Calculated properties

Crystal  Space group  Case  Method  Remark  Result
As₂B₄PSb  R3m, rhombohedral  -  LDA  -  hole effective mass mh* harmonically averaged over directions 0.290 m_e
MgScY₂ (110) surface  P4/mmm, tetragonal  t_film = 12.4 Å  r²SCAN  -  density of electronic states g(E) within roughly 0.2 eV on either side of the Fermi level 1.545 states/eV per atom
GeS₃Sc₄ (100) surface  I4/mmm, tetragonal  t_film = 5.2 Å  HSE  doubtful  workfunction 3.3 eV
Al₅As₆Ga  Pmm2, orthorhombic  neutral missing aluminum atom (site 3 of 3), 24 atoms per supercell  GGA-PBEsol  -  average outward displacement of the defect's nearest neighbors -0.247 angstrom; maximum host-atom displacement 0.354 angstrom
Mg₂Ni₃Sc₃  P6₃/mcm, hexagonal  nickel-site manganese, 1/12 substitution  HSE12s  -  density of electronic states g(E) within roughly 0.4 eV on either side of the Fermi level 0.609 states/eV per atom; spin polarization P close to the Fermi level -7.84 %; cell spin magnetic moment 5.015 μ_B; maximum local spin moment 4.439 μ_B
Cd4Hg2Se5Te  Cm  neutral Cd vacancy (site 4 of 4), 36-atom cell, from the pure elements  PET-OMAD-S (machine-learned potential)  -  energy of formation 2.6 eV
AlAuBr₃Cl  P1, triclinic  -  LDA  without LO-TO splitting  highest-frequency Γ mode without LO–TO splitting 483 1/cm
BaNb₂O₈Sn  C2/m, monoclinic  -  LDA  -  calculated energy gap 4.0 eV
H₄NiRb₂ (100) surface  I4/mmm, tetragonal  t_film = 11.7 Å  r²SCAN  -  E_vac − E_VBM 3.2 eV
BiO₃Sc (001) surface  P2₁/c, monoclinic  t_film = 11.3 Å  HSE  -  E_vac − E_VBM 6.1 eV
Bi₂CaS₄  R3̄m, rhombohedral  2D form, 2-layer stack  rVV10  -  E_vac − E_VBM 6.2 eV
O₆Pb₂RuTa  R3̄, rhombohedral  lead-site bismuth, 1/6 substitution  r2SCAN+rVV10  -  density of electronic states g(E) within roughly 0.4 eV on either side of the Fermi level 0.293 states/eV per atom; spin polarization P close to the Fermi level -74.41 %; cell spin magnetic moment 2 μ_B; maximum local spin moment 0.536 μ_B